DFT results

| Crystal | Space group | System | Functional | Remark | Result | measured |
|---|---|---|---|---|---|---|
| Ta2O5 | Pmmn | - | DD-RSH-CAM | - | calculated widest gap near the Fermi level 4.997 eV; calculated gap between filled and empty levels 4.997 eV | Ta2O5 (phase not stated): band gap = 3.9 eV |
| ZrPd2Sn | Fm-3m | - | rVV10 | - | density of states within about 0.4 eV of the Fermi level 0.464 states/eV per atom | - |
| SrIn8 | I4/mmm, No. 139 | (1 0 0) face, 9.8 Å thin film | LDA | doubtful: the cells may differ in a second way, such as a distortion that only some of them made, so their differences needn't come from the stated change | work function 3.89 eV | - |
| AgCdAlTe3 | Cm, No. 8 | - | PBEsol | - | bulk modulus 46 GPa | - |
| ZrPd2Sb | P63/mmc | neutral Zr vacancy, 32-atom cell, from the pure elements | PBEsol | - | defect formation energy 3.06 eV | - |
| MgAu2Al | I4/mmm, No. 139 | - | LAK | doubtful: it includes the strain energy of another functional's geometry | energy of mixing from Mg3Al and Au3Al in the I4/mmm structure -353.5 meV/atom | - |
| TaNbAgS4 | - | neutral Ag-on-Nb antisite in a sheet, 28-atom cell | optB86b-vdW | doubtful | work function 5.59 eV | - |
| Nb4V2Mo3 | P-3m1, No. 164 | (11-20) face, 9.0 Å thin film | r²SCAN | - | mean distance to the nearest neighbour 2.639 Å; distance between the film's outermost nuclei 6.753 Å; shortest distance between two atoms 2.563 Å | - |